Calculations on an isolated pair of neutral K and Ge atoms (lowest electronic state found, head-on collision, by centre-of-mass energy) with scalar-relativistic PBE0 (remark: not checked against measurements) yield a closest-approach distance at 1000 eV of 0.523 Å and a closest-approach distance at 3000 eV of 0.3512 Å.

Calculations on the band of the O-H stretch of hydrogen-bonded OH bonded to two Al (the 2nd highest in wavenumber of 4 such; 3 modes per cell) at the reacting site before the step O-H* + O-MoF5* → (O)2MoF4* + HF (earlier: MoF6 binds at O-H and loses F as HF) on hydroxylated α-Al2O3(0001), with 15.3 bridging OH per nm² (1.4 nm² cell) with rev-vdW-DF2 (remark: such values missed their lab check in r2SCAN+rVV10) yield a harmonic band position averaged over modes with intensities as weights of 3630 cm-1.